First-principles data

According to ωB97M-V/SMD//B3LYP-D4, the reaction of the SiGe oxide model cluster Ge(OH)F2-OSiH3 with HF and H3O⁺ in water that breaks the Ge–O bond (microsolvated by 3 additional H2O, c(preassociated etchant) = 1 mol/L, associative path) (remark: this method missed its lab check) has an electronic energy of the reactant complex relative to the isolated reactants of -36.6 kJ mol⁻¹, a relative electronic energy of TS1 (Ge–F formation and H transfer, separated reactants set to zero) of -34.8 kJ mol⁻¹, a relative electronic energy of the first intermediate (adduct, separated reactants = 0) of -83.2 kJ mol⁻¹, a ΔE(TS2) relative to separated reactants, Ge-O bond formation with H transfer of -54.9 kJ mol⁻¹, a ΔE_elec of INT2 (adduct) vs. separated reactants of -104.6 kJ mol⁻¹ and a ΔEel for separated reactants → TS3 (2 H transferred) of -80.9 kJ mol⁻¹.
At the ωB97M-V/SMD//B3LYP-D4 level, the cleavage of the Si–O bond by aqueous F⁻ in the Si(GeH3)3-OH cluster model of SiGe (1 M etchant, 3 more waters treated explicitly, associative channel) (remark: this method missed its lab check) shows an electronic energy of the reactant complex relative to the isolated reactants of -49.7 kJ mol⁻¹, an electronic energy of the first transition state (Si-F bond formation) relative to the separated reactants of -29.5 kJ mol⁻¹, an electronic energy change on forming the intermediate adduct from the isolated reactants of -41.8 kJ mol⁻¹, an electronic energy of the second transition state (Si–O bond breaking with 2 hydrogen transfers) with respect to the isolated reactants of 23.7 kJ mol⁻¹ and an Eel(product complex) − Eel(separated reactants) of 13.3 kJ mol⁻¹.
At the ωB97M-V/SMD//B3LYP-D4 level, the breaking of the Ti-O bond in a cluster model of TiO2, Ti(OH)3-OTi(OH)3, on reaction with HF2⁻ in the aqueous phase (with 1 additional explicit H₂O, etchant 1 mol/L, path beginning with the incoming ligand binding to the metal) (remark: this method missed its lab check; includes the metal's uptake of water; the metal may hold too few waters; with so few waters the separated reactants lie too high, so the etchant seems too reactive; forms with a further bridge, which can be much lower, were left out) shows an electronic energy of the reactant complex relative to the isolated reactants of -70.3 kJ mol⁻¹, an electronic energy of the first transition state (Ti-F bond formation) relative to the separated reactants of -63.5 kJ mol⁻¹, an electronic energy of the first intermediate (bond intact, new non-water ligand on the metal) relative to the separated reactants of -100.8 kJ mol⁻¹, a TS2 electronic energy referenced to the free reactants (Ti-F bond-forming step) of -103.6 kJ mol⁻¹, a ΔE_elec (separated reactants → Int2, bond intact, new metal-bound group other than H2O) of -137.4 kJ mol⁻¹ and an electronic energy of the third transition state (Ti–O bond breaking) with respect to the separated reactants of -101.2 kJ mol⁻¹.
At the ωB97M-V/SMD//B3LYP-D4 level, Si–Si hydrolysis of SiH(SiH3)F-SiH3 (silicon cluster model, aqueous, H3PO4-assisted) (1 M etchant, 3 more waters treated explicitly, associative channel) (remark: this method missed its lab check) shows an electronic energy of the reactant complex relative to the isolated reactants of -46.2 kJ mol⁻¹, a relative electronic energy of TS1 (Si–O formation and H transfer, separated reactants set to zero) of 21.4 kJ mol⁻¹, a relative electronic energy of the first intermediate (adduct, separated reactants = 0) of 14.4 kJ mol⁻¹, an electronic energy of TS2 (Si–Si bond cleavage) relative to separated reactants of 52.6 kJ mol⁻¹, a relative electronic energy of the second intermediate (bond cleaved, new group at the center, separated reactants set to zero) of 46.3 kJ mol⁻¹ and a ΔEel for separated reactants → TS3 (3 H transferred) of 62.5 kJ mol⁻¹.
At the ωB97M-V/SMD//B3LYP-D4 level, the aqueous cleavage of the Si-H bond of SiH3-H by HF with H3O⁺ (3 further explicit waters, etchant at 1 mol/L, its parts already together, direct path with no adduct) (remark: this method missed its lab check) shows an electronic energy of the reactant complex relative to the isolated reactants of -11.9 kJ mol⁻¹, a ΔEel of the TS relative to the separated reactants, concerted Si-F formation, Si-H breaking and 3 H transfers of 47.8 kJ mol⁻¹ and an Eel(product complex) − Eel(separated reactants) of -79.8 kJ mol⁻¹.
According to ωB97M-V/SMD//B3LYP-D4, the rupture of the B–O bond of B(OH)2-OSi(OH)3 (a molecular model of borosilicate glass) by the OH⁻ anion in water (1 M etchant, 2 more waters treated explicitly, associative channel) (remark: this method missed its lab check) has an electronic energy of the reactant complex relative to the isolated reactants of -99.6 kJ mol⁻¹, an electronic energy of the first transition state (B-O bond formation) relative to the separated reactants of -67.4 kJ mol⁻¹, a relative electronic energy of the first intermediate (adduct, separated reactants = 0) of -68.1 kJ mol⁻¹, an electronic energy of TS2 (2 H transfers) relative to the separated reactants of -57.4 kJ mol⁻¹, a ΔE_elec of INT2 (adduct) vs. separated reactants of -116.6 kJ mol⁻¹ and an electronic energy of the third transition state (B–O bond breaking) with respect to the separated reactants of -67.3 kJ mol⁻¹.
According to ωB97M-V/SMD//B3LYP-D4, the aqueous cleavage of the Ga-O bond of GaF2(H2O)-OGa(OH)2(H2O) (a cluster model of Ga2O3) by HF with H3O⁺ (3 further explicit waters, etchant at 1 mol/L, its parts already together, a path on which the metal first binds the new group) (remark: this method missed its lab check; includes the metal's uptake of water; the metal may hold too few waters; forms with a further bridge, which can be much lower, were left out) has an electronic energy of the reactant complex relative to the isolated reactants of -155.7 kJ mol⁻¹, a relative electronic energy of TS1 (Ga–F formation and H transfer, separated reactants set to zero) of -132.4 kJ mol⁻¹, an electronic energy of the first intermediate (bond intact, new non-water ligand on the metal) relative to the separated reactants of -176.8 kJ mol⁻¹, an electronic energy of the second saddle point (H transfer) relative to the separated-reactant asymptote of -117.5 kJ mol⁻¹, a ΔE_elec (separated reactants → Int2, bond intact, new metal-bound group other than H2O) of -131.4 kJ mol⁻¹ and an electronic energy at the third saddle point (breaking Ga···O bond, transfer of H) with the separated reactants taken as zero of -116.7 kJ mol⁻¹.